| crystal | symmetry | case | theory | remark | result |
|---|---|---|---|---|---|
| AlH(CH₃)₂F* + TiF₃* -> Ti(CH₃)F₃* + AlH(CH₃)F* on γ-TiAl(110) with Al termination | - | - | r2SCAN+rVV10//rev-vdW-DF2 | this method puts whole depositions too far uphill; the energy of spin polarization is rev-vdW-DF2's; the slab's lower magnetic state isn't used | energy of reaction with all species adsorbed separately -0.90 eV |
| InGaZnO₄ quenched into the amorphous state at 270 K ps⁻¹ | - | O atom (bonded to 1 Ga and 3 Zn; 3.82 Å from the defect) at interstitial H (charge -1; as a hydroxyl; nearest metals In at 2.5 Å, In at 2.5 Å, In at 2.8 Å, Zn at 2.8 Å and In at 3.0 Å) | r2SCAN meta-GGA | not checked against measurements; a learned potential made the glass; metals trap two of the electrons, and in HSE06 such forms are almost never as stable as charge +1; without the cell's charged background, about 0.2 eV higher per unit of positive charge; with the core hole its sign may differ | initial-state chemical shift of the O 1s binding energy from its mean in the defect-free film 0.23 eV; initial-state O 1s core-level binding energy shift relative to the same atom in the defect-free structure -0.01 eV |
| amorphous Al₂O₃ with 7.2 OH/nm² | - | band of the antisymmetric deformation of CH3 bonded to Si (6 modes per cell) at the reacting site after the step O-H* + SiMe3(NMe2) → O-SiMe3* + HNMe2, A_cell = 1.1 nm² | r2SCAN+rVV10 | such values missed their lab check in r2SCAN+rVV10; one small patch, and a learned potential made the glass; the product may have lower forms | intensity-weighted ⟨ν̃_harm⟩ 1451 1/cm; harmonic frequency ω of the deuterated analog (D for H) 1046 1/cm |
| gaseous Pd(hfac)2 | - | name: bis(hexafluoroacetylacetonato)palladium | ωB97M-V without VV10//ωB97X-D3(BJ) | - | μ 0.00 D |
| bare Ru(0001) | - | surface Ru atom (bonded to 9 Ru, and to Mo of the adsorbate; level with the adsorbate-free surface's top heavy atom; one of 2 alike) beside the adsorbed product of the step MoO2Cl* → MoO2* + Cl* (earlier: MoO2Cl2 dissociates at its bond to Cl), coverage 0.99 per nm² | r2SCAN+rVV10 | the product may have lower forms | smallest bond length d(Ru–Ru) 2.60 Å; d_max(Ru–Ru) 2.82 Å; substrate–adsorbate bond distance d(Ru–Mo) 2.50 Å |
| an isolated pair of neutral Mn and Cd atoms | - | lowest electronic state found | scalar-relativistic r2SCAN | - | energy difference ΔE between the second-lowest and lowest electronic configurations found at a separation of 1 Å 0.69 eV; energy difference ΔE between the second-lowest and lowest electronic configurations found at a separation of 1.1 Å 0.20 eV; energy difference ΔE between the second-lowest and lowest electronic configurations found at a separation of 1.2 Å 0.02 eV; energy difference ΔE between the second-lowest and lowest electronic configurations found at a separation of 1.3 Å 0.01 eV; energy difference ΔE between the second-lowest and lowest electronic configurations found at a separation of 1.4 Å 0.03 eV; energy difference ΔE between the second-lowest and lowest electronic configurations found at a separation of 1.5 Å 0.18 eV |
| gaseous AlEtCl2 | - | - | PBE0-D3(BJ) | - | Al-L bond length (L bound through C) 1.938 Å; Al-L bond length (L bound through Cl) 2.092 Å; IAO atomic charge at the Al centre 1.06 e; Bader partial charge on the Al centre 2.33 e |
| copper dialuminide (CuAl₂) | I4/mcm | (101) surface plane, outer planes as cut: Al/Cu/Al/Al at depths of 0.0/0.3/0.7/1.9 Å, axes: 6.0 × 6.0 × 4.9 Å | rev-vdW-DF2 | not checked against measurements | E_surf 1.3 J m-2 |